Calculated properties

zinc-blende GaAs (space group F-43m, #216), pair made of C replacing As and S replacing As, charge 0, atom: Ga with 1 C at 2.02 Å, 2 As at 2.49 Å and 1 S at 2.69 Å, 2.0 Å from the defect by r²SCAN -> net Bader charge on Ga in the ground state 0.87 e, change in Ga Bader charge relative to the perfect crystal 0.20 e
GaN(10-10) (clean surface), surface Ga atom (bonded to 3 N, and to Cl of the adsorbate; 0.1 Å below the adsorbate-free surface's top heavy atom) beside intact adsorbed SiMe3Cl, coverage = 1.01/nm2 by r2SCAN on r2SCAN+rVV10 geometries (remark: at best metastable, as a reacted form is lower) -> Ga Bader charge (ground state) 1.57 e, Bader charge of Ga with the core hole (hole charge included) 1.86 e